First-principles data

According to PET-OMat-S (machine-learned potential), ZrIr7 (space group Fm-3m) (-1% uniaxial strain along [110]) has a strain energy E$_{s}$ of 2.217 meV per atom and a σ (uniaxial, tension positive) of -4.798 GPa.
At the PET-OMAD-S (machine-learned potential) level, TiNb$_{15}$ (space group Pm$\bar{3}$m, no. 221) ((110) biaxial strain, ε = +0.8%) shows a strain energy E$_{s}$ of 0.626 meV per atom and an average of the two in-plane principal stresses (tension taken as positive) of 0.736 GPa.
According to HSE06, MnCoPd$_{2}$Ni$_{2}$ (space group P2/m, no. 10) (+1.5% [010] uniaxial strain, lateral dimensions fixed) (remark: doubtful) has a strain energy E$_{s}$ of 2.063 meV per atom and a σ (uniaxial, tension positive) of 3.110 GPa.
According to r²SCAN, In3Al2P2Sb3 (space group R3m) (+2.4% uniaxial strain along [1-100], other dimensions held) has a strain energy E$_{s}$ of 5.057 meV per atom and a σ (uniaxial, tension positive) of 2.301 GPa.
At the EAM (force field) level, PtAg$_{3}$ (space group Pm$\bar{3}$m, no. 221) (sheared by +1.2% between the [001] and [110] axes) shows a strain energy E$_{s}$ of 0.460 meV per atom and a shear stress of 0.771 GPa.
At the PET-MAD-S 1.6 (machine-learned potential) level, Cd$_{5}$Hg$_{2}$Te$_{7}$ (space group R3m, no. 160) ((0001) biaxial strain, ε = +1.5%) shows a strain energy E$_{s}$ of 3.188 meV per atom and an average of the two in-plane principal stresses (tension taken as positive) of 0.982 GPa.
According to SevenNet-0 (machine-learned potential), C15 NbCr$_{2}$ (+2% [110] uniaxial strain, lateral dimensions fixed) has a strain energy E$_{s}$ of 4.403 meV per atom and a σ (uniaxial, tension positive) of 5.083 GPa.
At the r²SCAN level, MoSiGe (space group P3$_{2}$12, no. 153) ((11$\bar{2}$0) biaxial strain, ε = -0.75%) shows a strain energy E$_{s}$ of 2.468 meV per atom and an average of the two in-plane principal stresses (tension taken as positive) of -3.610 GPa.
According to rev-vdW-DF2, ordered WS$_{0.5}$SeTe$_{0.5}$ (space group P3m1, no. 156) ((0001) biaxial strain, ε = -0.8%) has a strain energy E$_{s}$ of 2.199 meV per atom and an average of the two in-plane principal stresses (tension taken as positive) of -1.831 GPa.
According to PET-OMat-S (machine-learned potential), Sr$_{2}$PtAuGa$_{12}$ (space group I4/mmm, no. 139) (+3% biaxial (100) strain at constant perpendicular cell length) has a strain energy E$_{s}$ of 13.34 meV per atom and an average of the two in-plane principal stresses (tension taken as positive) of 3.194 GPa.
At the PET-OMat-S (machine-learned potential) level, Pt$_{7}$Ge (space group Fm$\bar{3}$m, no. 225) (ε_[110] = -2%, uniaxial) shows a strain energy E$_{s}$ of 2.656 meV per atom and a σ (uniaxial, tension positive) of -3.092 GPa.
At the PBEsol level, SC16 gallium arsenide ((001) biaxial strain, ε = +2.4%) shows a strain energy E$_{s}$ of 9.575 meV per atom and an average of the two in-plane principal stresses (tension taken as positive) of 2.847 GPa.
According to r²SCAN, Sr3V2O8 (space group R-3m) (+1.5% biaxial strain in the (0001) plane) has a strain energy E$_{s}$ of 2.335 meV per atom and an average of the two in-plane principal stresses (tension taken as positive) of 1.960 GPa.
At the r²SCAN level, ordered Zr$_{0.75}$Ti$_{0.25}$O$_{2}$ (space group P$\bar{4}$3m, no. 215) ((001) biaxial strain, ε = -1.2%) shows a strain energy E$_{s}$ of 4.661 meV per atom and an average of the two in-plane principal stresses (tension taken as positive) of -5.485 GPa.
At the PET-MAD-S 1.6 (machine-learned potential) level, W6NiGa (space group Pm-3) (+2.4% biaxial strain in the (110) plane) shows a strain energy E$_{s}$ of 20.93 meV per atom and an average of the two in-plane principal stresses (tension taken as positive) of 9.181 GPa.
At the PET-MAD-S 1.6 (machine-learned potential) level, CoVO$_{4}$ (space group Cmmm, no. 65) ((100) biaxial strain, ε = +2%) shows a strain energy E$_{s}$ of 13.33 meV per atom and an average of the two in-plane principal stresses (tension taken as positive) of 11.05 GPa.